the reaction CH2C(O)CHC(CH2)O* + O* → CH2C(O)CHC(CH)O* + OH* on Ru(0001) was studied in r2SCAN+rVV10//rev-vdW-DF2 (remark: the same calculation in rev-vdW-DF2 missed its lab check), where its activation barrier with respect to the separately adsorbed reactants equals 2.17 eV.

the surface reaction MoHF5* + H* ⟶ MoF5* + H2* on the Mo(110) slab was studied in r2SCAN+rVV10//rev-vdW-DF2 (remark: the same calculation in rev-vdW-DF2 missed its lab check; only an estimate, as no saddle converged), where its activation barrier with respect to the separately adsorbed reactants equals 1.34 eV.

the reaction Rh(acac)* + O* → Rh(CH3C(O)CHC(CH2)O)* + OH* on Rh(111) (acac: acetylacetonate) was studied in r2SCAN+rVV10//rev-vdW-DF2 (remark: the same calculation in rev-vdW-DF2 missed its lab check; the barrier may be too low, as DFT didn't follow the whole path; the slab's lower magnetic state isn't used), where its activation barrier with respect to the separately adsorbed reactants equals 0.98 eV.